| crystal | symmetry | case | method | remark | result |
|---|---|---|---|---|---|
| Lu₂ScAlO₆ | I4/m | - | GGA-PBEsol | doubtful | hole conductivity effective mass (directional harmonic mean) 1.343 m_e |
| La₄YLuO₉ | Cm | (100) plane strained biaxially by +1% | GGA-PBEsol | doubtful | hole conductivity effective mass (directional harmonic mean) 2.422 m_e |
| ScAlN₂ | Cm | -1.5% biaxial strain in (010), no Poisson relaxation | SCAN | - | hole conductivity effective mass (directional harmonic mean) 2.675 m_e |
| GaAlN₂ | P3m1 | (0001) plane strained biaxially by -1.5% | r²SCAN | - | hole conductivity effective mass (directional harmonic mean) 0.686 m_e |
| K₂AgSbBr₆ | Fm-3m | - | LAK | - | hole conductivity effective mass (directional harmonic mean) 0.339 m_e |
| RbV₂O₅ | Pmmn | - | r²SCAN | doubtful | hole conductivity effective mass (directional harmonic mean) 4.769 m_e |
| GeSi₄C₅ | P3m1 | - | LDA | - | hole conductivity effective mass (directional harmonic mean) 0.557 m_e |
| CTi₃O₈ | P3m1 | - | RPBE | - | hole conductivity effective mass (directional harmonic mean) 1.814 m_e |
| Ba₄HfZrTi₂O₁₂ | I4/mmm | (001) plane strained biaxially by +1% | GGA-PBEsol | doubtful | hole conductivity effective mass (directional harmonic mean) 1.196 m_e |
| K₃TaNb₂O₉ | Cm | (100) plane strained biaxially by -1% | GGA-PBEsol | doubtful | hole conductivity effective mass (directional harmonic mean) 1.516 m_e |
| Al₄P₃As | P-4m2 | - | GGA-PBE | - | hole conductivity effective mass (directional harmonic mean) 0.334 m_e; GH 45.23 GPa; Young's modulus (Voigt–Reuss–Hill average) 113.9 GPa; elastic stiffness coefficient c11 147.9 GPa; elastic stiffness coefficient c12 30.64 GPa |
| Al₂SeS | R3m | (0001) plane strained biaxially by +1.2% | PBE+D4 | - | hole conductivity effective mass (directional harmonic mean) 0.462 m_e; energy relative to the unstrained structure 2.536 meV per atom; mean in-plane stress σ∥ (positive = tensile) 1.452 GPa |